Computed values

crystal	symmetry	theory	remark	energy of mixing from WTiO4 and WHfO4 in the P-421m structure [meV/atom]
orthorhombic TiHfW2O8	Cmm2	AM05	doubtful: it includes the strain energy of another functional's geometry	-0.631